DFT results

Crystal & Symmetry & System & Method & Result \\
\hline
1T-HfS$_2$ & - & P = 2 GPa & HSE06+D3(BJ) & calculated smallest direct gap 2.668 eV \\
BaTlSe$_6$I & #187 & - & SevenNet-0 (machine-learned potential) & formation energy -0.55 eV/atom \\